MnNiAs (P4/nmm, No. 129) by r2SCAN meta-GGA → density ρ 7.48 g/cm³, energy above the lowest-energy combination of other phases 10 meV/atom, cohesive energy 3.99 eV atom⁻¹, DOS at the Fermi level 0.51 per eV per atom
ScAl(BO3)2 (R-3, No. 148), temperature: 300, grain: 20, mass of: Al, mass: 45.0 by Boltzmann equation in r2SCAN, with Al's mass set to 45 → wave-like tunneling fraction of the lattice thermal conductivity at 300 K from the Boltzmann transport equation in r2SCAN with the mass of one element altered 2.00 %, Γ_4ph/Γ_total of heat-carrying phonons at 300 K (r2SCAN, BTE, mass of one element changed) 3.0 %, Λ50 at 300 K (phonon BTE, r2SCAN, mass of one element changed) 42.1 nm, lattice thermal conductivity along the a axis at 300 K from the Boltzmann transport equation in r2SCAN with the atomic mass of one element changed 20.32 W m⁻¹ K⁻¹, κL along b at 300 K (r2SCAN, phonon BTE, modified mass for one element) 20.32 W m⁻¹ K⁻¹, r²SCAN Boltzmann transport lattice thermal conductivity κ_lat along c at 300 K with an artificial mass for one element 16.40 W m⁻¹ K⁻¹